Simulation summary

- Zr3Lu on amorphous Al2O3: r²SCAN (remark: a learned potential made the glass) work function of the parted electrode 3.141 eV, unrelaxed work of separation 4.017 J/m²
- BaTc deposited on a-HfO₂: r²SCAN (remark: a learned potential made the glass) work function of the parted electrode 2.296 eV, unrelaxed work of separation 2.070 J/m²
- crystalline RuTa deposited on a-HfO₂, with 4.5 interfacial O atoms per nm²: r²SCAN (remark: a learned potential made the glass) work function of the parted electrode 5.144 eV, unrelaxed work of separation 3.083 J/m²
- crystalline W₃TiN₄ deposited on a-Al₂O₃, with 4.5 interfacial O atoms per nm²: r²SCAN (remark: a learned potential made the glass) work function of the parted electrode 5.646 eV
- largely disordered Re₃Ca deposited on a-ZrO₂: r²SCAN (remark: a learned potential made the glass) work function of the parted electrode 3.067 eV, unrelaxed work of separation 4.170 J/m²
- crystalline Pd deposited on a-Al₂O₃: r²SCAN (remark: a learned potential made the glass) work function of the parted electrode 5.143 eV, unrelaxed work of separation 0.981 J/m²
- largely disordered AlNi on amorphous HfO2 with 4.5 O/nm² between them: r²SCAN (remark: a learned potential made the glass) work function of the parted electrode 4.885 eV
- Au₃Ta deposited on a-Al₂O₃: r²SCAN (remark: a learned potential made the glass) work function of the parted electrode 4.676 eV, unrelaxed work of separation 0.788 J/m²
- crystalline NbVC₂ deposited on a-Al₂O₃, with 2 interfacial O atoms per nm²: r²SCAN (remark: a learned potential made the glass) work function of the parted electrode 5.138 eV, unrelaxed work of separation 1.781 J/m²
- crystalline Ir₃Hf deposited on a-HfO₂, with 4.5 interfacial O atoms per nm²: r²SCAN (remark: a learned potential made the glass) work function of the parted electrode 4.961 eV, unrelaxed work of separation 4.185 J/m²
- crystalline Nb₃Ir deposited on a-HfO₂, with 4.5 interfacial O atoms per nm²: r²SCAN (remark: a learned potential made the glass) work function of the parted electrode 4.994 eV, unrelaxed work of separation 3.877 J/m²
- crystalline NiRu deposited on a-HfSiO₄, with 2 interfacial O atoms per nm²: r²SCAN (remark: a learned potential made the glass) work function of the parted electrode 5.352 eV, unrelaxed work of separation 0.995 J/m²
- Be₃Bi deposited on a-HfSiO₄: r²SCAN (remark: a learned potential made the glass) work function of the parted electrode 3.966 eV, unrelaxed work of separation 1.047 J/m²
- Ba₃In deposited on a-HfO₂: r²SCAN (remark: a learned potential made the glass) work function of the parted electrode 2.300 eV
- crystalline W₃ZrC₄ deposited on a-ZrO₂, with 7 interfacial O atoms per nm²: r²SCAN (remark: a learned potential made the glass) work function of the parted electrode 4.955 eV
- HfTa on amorphous HfO2: r²SCAN (remark: a learned potential made the glass) work function of the parted electrode 3.626 eV, unrelaxed work of separation 3.654 J/m²
- TiY deposited on a-Al₂O₃: r²SCAN (remark: a learned potential made the glass) work function of the parted electrode 2.960 eV, unrelaxed work of separation 3.806 J/m²
- crystalline HfAlC₂ deposited on a-ZrO₂, with 7 interfacial O atoms per nm²: r²SCAN (remark: a learned potential made the glass) work function of the parted electrode 5.747 eV
- Cd3Nb on amorphous Al2O3: r²SCAN (remark: a learned potential made the glass) work function of the parted electrode 3.849 eV, unrelaxed work of separation 0.630 J/m²
- crystalline Al₃Ti deposited on a-HfSiO₄, with 7 interfacial O atoms per nm²: r²SCAN (remark: a learned potential made the glass) work function of the parted electrode 4.264 eV, unrelaxed work of separation 1.560 J/m²
- largely disordered AuCr deposited on a-HfO₂, with 2 interfacial O atoms per nm²: r²SCAN (remark: a learned potential made the glass) work function of the parted electrode 4.719 eV, unrelaxed work of separation 2.474 J/m²
- largely disordered Pb₃Ir deposited on a-Al₂O₃, with 4.5 interfacial O atoms per nm²: r²SCAN (remark: a learned potential made the glass) work function of the parted electrode 4.369 eV
- MoW deposited on a-HfO₂: r²SCAN (remark: a learned potential made the glass) work function of the parted electrode 4.124 eV, unrelaxed work of separation 2.669 J/m²
- Ca₃Co deposited on a-HfSiO₄: r²SCAN (remark: a learned potential made the glass) work function of the parted electrode 2.703 eV
- Ni3Mn on amorphous HfO2: r²SCAN (remark: a learned potential made the glass) work function of the parted electrode 4.315 eV, unrelaxed work of separation 1.964 J/m²
- crystalline HfNbC₂ deposited on a-ZrO₂, with 4.5 interfacial O atoms per nm²: r²SCAN (remark: a learned potential made the glass) work function of the parted electrode 4.992 eV
- crystalline Ni₃Ru deposited on a-ZrO₂, with 4.5 interfacial O atoms per nm²: r²SCAN (remark: a learned potential made the glass) work function of the parted electrode 5.964 eV, unrelaxed work of separation 2.067 J/m²
- crystalline Mo3ZrN4 on amorphous HfO2 with 7 O/nm² between them: r²SCAN (remark: a learned potential made the glass) work function of the parted electrode 5.024 eV
- crystalline Ta₃Hf deposited on a-ZrO₂, with 2 interfacial O atoms per nm²: r²SCAN (remark: a learned potential made the glass) work function of the parted electrode 4.475 eV, unrelaxed work of separation 3.810 J/m²
- crystalline MoTc deposited on a-HfO₂: r²SCAN (remark: a learned potential made the glass) work function of the parted electrode 3.981 eV, unrelaxed work of separation 2.238 J/m²
- largely disordered Tl₃W deposited on a-HfSiO₄, with 2 interfacial O atoms per nm²: r²SCAN (remark: a learned potential made the glass) work function of the parted electrode 3.740 eV, unrelaxed work of separation 0.859 J/m²
- crystalline Mo₃Ta deposited on a-ZrO₂, with 4.5 interfacial O atoms per nm²: r²SCAN (remark: a learned potential made the glass) work function of the parted electrode 5.220 eV, unrelaxed work of separation 3.579 J/m²